{"formula": "In2AlP3(11-20) surface", "sg": "#156", "case": "4.1 Å thick layer", "xc": "HSE06@PBE", "computed lowest direct band-gap energy E_dir [eV]": 2.821}
{"formula": "GaAlAsBi(11-20) surface", "sg": "#160", "case": "12.6 Å thick layer", "xc": "r2SCAN meta-GGA", "ionization energy [eV]": 4.60}
{"formula": "CaIn2Si2", "sg": "#99", "case": "La(Ca), La doping level: 25%", "xc": "r2SCAN+D4", "electronic DOS in a window of about ±0.4 eV centered on the Fermi energy [states/eV per atom]": 0.163}
{"formula": "β-CdH2O2", "case": "two-dimensional crystal, 2-layer slab", "xc": "r2SCAN meta-GGA", "computed lowest direct band-gap energy E_dir [eV]": 2.619}
{"formula": "Ta2NbC3(10-10) surface", "sg": "#164", "case": "8.2 Å thick layer", "xc": "DFT (PBEsol)", "γ_surf [J/m2]": 3.66}
{"formula": "YScN2", "sg": "P4/mmm", "case": "(110) surface, 9.4 Å film", "xc": "DFT (PBE)", "remark": "doubtful: it includes the strain energy of another functional's geometry", "γ_surf [J/m2]": 0.86}
{"formula": "InGa4AlN6", "sg": "#156", "case": "neutral V(Ga) (site 1 of 4), 36-atom simulation cell, with respect to the elemental phases", "xc": "DFT (PBE)", "ΔE_f [eV]": 6.88}
{"formula": "nickel monoaluminide (NiAl)", "sg": "#166", "case": "(11-20) surface, 5.4 Å thick layer", "xc": "DFT (PBEsol)", "⟨d_NN⟩ [Å]": 2.408, "z_max − z_min of the slab's atomic positions [Å]": 4.231, "separation of the closest pair of atoms [Å]": 2.340}